Calculated properties

[r²SCAN+rVV10] K2PaBr6 in P21/c: net moment = 0.11 μB/atom
[r2SCAN] VCoNiZn in F-43m: net moment = 0.50 μB/atom